rev-vdW-DF2 with HSE06 band edges gives a substitutional Pt impurity at the Y site (PtY) in rhombohedral YOF [No. 166] (each chemical potential set to the energy per atom of the pure element) (remark: not checked against measurements) a formation energy (E_F = E_g/2) of 9.67 eV and a ground-state defect charge for E_F − E_V = E_g/2 of -1 e.
DFT-HSE06 gives Cl at a substitutional site (ClTe) in trigonal Te (each chemical potential set to the energy per atom of the pure element) (remark: an unsure finite-size correction; not checked against measurements) a formation energy (E_F = E_g/2) of -0.01 eV.
DFT-HSE06 predicts that a substitutional Re impurity at the Y site (ReY) in yttrium aluminum garnet (Y3Al5O12) (each chemical potential set to the energy per atom of the pure element) (remark: a hybrid suits this metal reservoir poorly; not checked against measurements) has a formation energy (E_F = E_g/2) of 8.98 eV, a ground-state defect charge for E_F − E_V = E_g/2 of 1 e, a formation energy at the VBM for charge state +3 of 1.98 eV, a formation energy at the VBM for charge state +2 of 3.27 eV, a formation energy at the VBM for charge state +1 of 5.84 eV and a formation energy at the VBM for charge state 0 of 9.79 eV.
DFT-HSE06 gives a substitutional Zr impurity at the Pb site (ZrPb) in rock salt PbSe [No. 225] (each chemical potential set to the energy per atom of the pure element) (remark: a hybrid suits this metal reservoir poorly; not checked against measurements) a formation energy (E_F = E_g/2) of -2.52 eV, a ground-state defect charge for E_F − E_V = E_g/2 of 2 e and a formation energy at the VBM for charge state +2 of -3.24 eV.
r²SCAN with HSE06 band edges gives Au on Al's site in YAl3N4 [Cm] (an ordered alloy, on the 2a site with 4 N neighbours at a mean 1.96 Å, in the growth that favours it most, with chemical potentials relative to the elements of -0.05 eV for Au and -2.23 eV for Al) (remark: the host itself is unstable; the chemical potentials are unsure; not checked against measurements) a formation energy (E_F = E_g/2) of 3.33 eV.
r²SCAN with HSE06 band edges gives a substitutional Re impurity at the Ga site (ReGa) in luzonite Ga3AlAs4 [No. 215] (ordered alloy, chemical potentials referenced to the elemental phases) (remark: not checked against measurements) a formation energy (E_F = E_g/2) of 3.28 eV and a ground-state defect charge for E_F − E_V = E_g/2 of 0.00 e.
r²SCAN with HSE06 band edges gives Bi on P's site in zinc-blende BP [F-43m] (with the pure elements as reservoirs) (remark: not converged with the cell's size; not checked against measurements) a formation energy (E_F = E_g/2) of 4.18 eV and a ground-state defect charge for E_F − E_V = E_g/2 of 0.00 e.
r²SCAN with HSE06 band edges predicts that a substitutional Sb impurity at the Ti site (SbTi) in rhombohedral BaTiO3 (each chemical potential set to the energy per atom of the pure element) (remark: not checked against measurements) has a formation energy (E_F = E_g/2) of 4.97 eV and a ground-state defect charge for E_F − E_V = E_g/2 of 1 e.
rev-vdW-DF2 with HSE06 band edges predicts that an Ag interstitial defect (Ag_i) in paratellurite (TeO2) (each chemical potential set to the energy per atom of the pure element) (remark: a lower state may be missing; not checked against measurements) has a formation energy (E_F = E_g/2) of 2.06 eV and a ground-state defect charge for E_F − E_V = E_g/2 of 1 e.
DFT-HSE06 predicts that a substitutional Nb impurity at the Al site (NbAl) in InAlP2 [No. 115] (each chemical potential set to the energy per atom of the pure element) (remark: a hybrid suits this metal reservoir poorly; not checked against measurements) has a formation energy (E_F = E_g/2) of 1.77 eV, a ground-state defect charge for E_F − E_V = E_g/2 of 0.00 e, a formation energy at the VBM for charge state +2 of 0.79 eV, a formation energy at the VBM for charge state +1 of 0.98 eV, a formation energy at the VBM for charge state 0 of 1.77 eV and a formation energy at the VBM for charge state -1 of 3.86 eV.
r²SCAN+rVV10 with HSE06 band edges gives a Ti interstitial defect (Ti_i) in 2H-MoSe2 (each chemical potential set to the energy per atom of the pure element) (remark: a lower state may be missing; not checked against measurements) a formation energy (E_F = E_g/2) of 1.05 eV and a ground-state defect charge for E_F − E_V = E_g/2 of 2 e.
r²SCAN with HSE06 band edges gives a substitutional Na impurity at the Zr site (NaZr) in zircon-type ZrSiO4 (each chemical potential set to the energy per atom of the pure element) (remark: an unsure finite-size correction; not checked against measurements) a formation energy (E_F = E_g/2) of 8.42 eV and a ground-state defect charge for E_F − E_V = E_g/2 of -3 e.
r²SCAN with HSE06 band edges predicts that a substitutional Si impurity at the Al site (SiAl) in Al8SbAs7 [No. 216] (site 16e of an ordered alloy, neighbours 3×As and 1×Sb, ⟨d⟩ = 2.49 Å, all Δμ = 0 (elemental references)) (remark: not checked against measurements) has a formation energy (E_F = E_g/2) of 1.08 eV and a ground-state defect charge for E_F − E_V = E_g/2 of 1 e.
DFT-HSE06 gives a Mn interstitial defect (Mn_i) in cubic Y2O3 (each chemical potential set to the energy per atom of the pure element) (remark: a lower state may be missing; a hybrid suits this metal reservoir poorly; not checked against measurements) a formation energy (E_F = E_g/2) of 1.03 eV, a ground-state defect charge for E_F − E_V = E_g/2 of 2 e, a formation energy at the VBM for charge state +4 of -7.46 eV, a formation energy at the VBM for charge state +3 of -6.38 eV, a formation energy at the VBM for charge state +2 of -4.63 eV and a formation energy at the VBM for charge state +1 of -0.42 eV.
rev-vdW-DF2 with HSE06 band edges predicts that a substitutional Pb impurity at the Zn site (PbZn) in zinc blende ZnSe (each chemical potential set to the energy per atom of the pure element) (remark: not checked against measurements) has a formation energy (E_F = E_g/2) of 1.84 eV and a ground-state defect charge for E_F − E_V = E_g/2 of 0.00 e.
rev-vdW-DF2 with HSE06 band edges predicts that a substitutional Sb impurity at the Mg site (SbMg) in MgZn7Se8 [No. 216] (ordered alloy, chemical potentials referenced to the elemental phases) (remark: not checked against measurements) has a formation energy (E_F = E_g/2) of 3.55 eV and a ground-state defect charge for E_F − E_V = E_g/2 of 1 e.
r²SCAN with HSE06 band edges gives a Pd interstitial defect (Pd_i) in cubic CeO2 (each chemical potential set to the energy per atom of the pure element) (remark: a lower state may be missing; not checked against measurements) a formation energy (E_F = E_g/2) of 2.80 eV and a ground-state defect charge for E_F − E_V = E_g/2 of 2 e.
DFT-HSE06 gives a substitutional Sn impurity at the In site (SnIn) in InAl3P4 [No. 215] (ordered alloy, chemical potentials referenced to the elemental phases) (remark: not checked against measurements) a formation energy (E_F = E_g/2) of 0.55 eV, a ground-state defect charge for E_F − E_V = E_g/2 of 1 e and a formation energy at the VBM for charge state +1 of -0.65 eV.
r²SCAN+rVV10 with HSE06 band edges gives a substitutional Ag impurity at the Mg site (AgMg) in MgZnSe2 [No. 115] (ordered alloy, chemical potentials referenced to the elemental phases) (remark: not checked against measurements) a formation energy (E_F = E_g/2) of 3.12 eV and a ground-state defect charge for E_F − E_V = E_g/2 of -1 e.
rev-vdW-DF2 with HSE06 band edges gives S on O's site in cubic La2O3 [Ia-3] (with the pure elements as reservoirs) (remark: not checked against measurements) a formation energy (E_F = E_g/2) of 3.09 eV and a ground-state defect charge for E_F − E_V = E_g/2 of 0.00 e.
DFT-HSE06 gives interstitial Ag in GaAl7N8 [Cm] (an ordered alloy, with the pure elements as reservoirs) (remark: a lower state may be missing; not checked against measurements) a formation energy (E_F = E_g/2) of 7.57 eV, a ground-state defect charge for E_F − E_V = E_g/2 of 1 e, a formation energy at the VBM for charge state +2 of 4.54 eV, a formation energy at the VBM for charge state +1 of 4.95 eV and a formation energy at the VBM for charge state -1 of 13.84 eV.
rev-vdW-DF2 with HSE06 band edges predicts that Nb on Sb's site in BiSbTe3 [P2/m] (an ordered alloy, with the pure elements as reservoirs) (remark: an unsure finite-size correction; not checked against measurements) has a formation energy (E_F = E_g/2) of 0.31 eV and a ground-state defect charge for E_F − E_V = E_g/2 of 2 e.
DFT-HSE06 predicts that a K interstitial defect (K_i) in rhombohedral Sb2Te3 (each chemical potential set to the energy per atom of the pure element) (remark: an unsure finite-size correction; a lower state may be missing; not checked against measurements) has a formation energy (E_F = E_g/2) of -0.24 eV, a ground-state defect charge for E_F − E_V = E_g/2 of 1 e and a formation energy at the VBM for charge state +1 of -0.48 eV.
r²SCAN with HSE06 band edges gives Sc on Pb's site in Pb2ZrTiO6 [R3m] (on the 3a site with 9 O neighbours at a mean 2.77 Å, with the pure elements as reservoirs) (remark: not checked against measurements) a formation energy (E_F = E_g/2) of -4.55 eV and a ground-state defect charge for E_F − E_V = E_g/2 of 1 e.